* V2WSi6 (C222, No. 21): r2SCAN states at the Fermi level 0.37 per eV per atom
* β-CsBiS2 (P21/c): r2SCAN+rVV10 shifted to the HSE06 gap theoretical onset above band gap 0.28 eV, onset of direct absorption at 10 per μm 3.04 eV, direct absorption at 589 nm 0.00 per μm, efficiency of an ideal solar cell 0.5 μm thick by direct absorption 9.2 %
* YbThGe2O7 (C2, No. 5): r2SCAN mean Bader basin volume (Yb) 15.3 Å³, mean Bader basin volume (Th) 19.2 Å³, mean Bader basin volume (Ge) 8.0 Å³, mean Bader basin volume (O) 16.1 Å³
* PtGeSi (P21/c, No. 14): r2SCAN shear modulus 34.3 GPa, Young's modulus 94.9 GPa, Poisson ratio 0.38, density 9.28 g/cm³, hydrostatic bulk modulus 131 GPa, universal anisotropy index 2.2